Simulation summary

[r²SCAN+rVV10 on rev-vdW-DF2 geometries] anatase-type TiO2 with a clean exposed (101) plane, ordered monolayer of the amine C4H11N (R-NH2 → RNH2*, R = butyl) (remark: this kind of calculation missed its lab check): surface density that minimises the energy per adsorbed molecule (2.58, 3.45 and 5.17 compared) = 2.58 molecules/nm²
[r²SCAN+rVV10 on rev-vdW-DF2 geometries] (111) face of bare copper, ordered monolayer of the carboxylic acid C19H38O2 (R-COOH → RCOO* + ½ H2, R = octadecyl) (remark: this kind of calculation missed its lab check): surface density that minimises the energy per adsorbed molecule (3.64, 4.55 and 5.21 compared) = 5.21 molecules/nm²
[rev-vdW-DF2] bare α-Al2O3(0001), ordered monolayer of the thiol C6H5F9S (R-SH → RS* + H*, R = 1H,1H,2H,2H-perfluorohexyl, H* on a surface anion) (remark: this kind of calculation missed its lab check): surface density that minimises the energy per adsorbed molecule (2.04, 2.56 and 3.41 compared) = 2.04 molecules/nm²
[rev-vdW-DF2] (110) face of bare tungsten, ordered monolayer of the thiol C12H23F3S (R-SH → RS* + ½ H2, R = 12,12,12-trifluorododecyl) (remark: this kind of calculation missed its lab check): surface density that minimises the energy per adsorbed molecule (3.54, 4.04 and 4.72 compared) = 3.54 molecules/nm²
[r²SCAN+rVV10 on rev-vdW-DF2 geometries] bare Co(0001), ordered monolayer of the sulfonic acid C12H26O3S (R-SO3H → RSO3* + ½ H2, R = dodecyl) (remark: this kind of calculation missed its lab check): surface density that minimises the energy per adsorbed molecule (3.17, 3.81 and 4.76 compared) = 4.76 molecules/nm²
[BEEF-vdW on rev-vdW-DF2 geometries] pristine (-111) facet of monoclinic-phase HfO2, ordered monolayer of the thiol C6HF5S (R-SH → RS* + H*, R = pentafluorophenyl, H* on a surface anion) (remark: this kind of calculation missed its lab check): surface coverage giving the lowest energy per molecule, out of 2.29 and 3.44 = 2.29 molecules/nm²
[optB88-vdW on rev-vdW-DF2 geometries] unmodified Cu2O (111) surface, ordered monolayer of the amine C8H19N (R-NH2 → RNH2*, R = octyl) (remark: this kind of calculation missed its lab check; a non-stoichiometric surface may be more stable; at one density or more, not every molecule is bonded to the surface; at one density or more, includes a rearrangement of the surface): surface coverage giving the lowest energy per molecule, out of 3.23 and 4.84 = 3.23 molecules/nm²
[BEEF-vdW on rev-vdW-DF2 geometries] (0001) face of bare ruthenium, ordered monolayer of the carboxylic acid C12H24O2 (R-COOH → RCOO* + ½ H2, R = undecyl) (remark: this kind of calculation missed its lab check): surface density that minimises the energy per adsorbed molecule (3.97, 4.54 and 5.29 compared) = 5.29 molecules/nm²